First-principles data

ordered TaAs0.4P0.6 (P-6m2, No. 187) by DFT (LDA) => average DOS within approximately ±0.4 eV of the Fermi level 0.201 states/eV per atom
Sc2Pt2Ga3Al (Cm), neutral Sc-on-Pt antisite (next to 1 Al, 5 Ga and 3 Sc), 32-atom cell by DFT-PBEsol => average DOS within approximately ±0.4 eV of the Fermi level 0.450 states/eV per atom
Zr4PdAg (P4/mmm, No. 123) by SCAN+rVV10 => average DOS within approximately ±0.4 eV of the Fermi level 0.602 states/eV per atom
MnGa4 (R-3m, No. 166), hafnium-for-manganese substitution, substituted fraction x = 1/6 by DFT-HSE06 => average DOS within approximately ±0.4 eV of the Fermi level 0.226 states/eV per atom, spin polarization around the Fermi energy 4.66 %, total spin magnetic moment of the cell 1.27 Bohr magnetons, maximum local spin moment 2.730 Bohr magnetons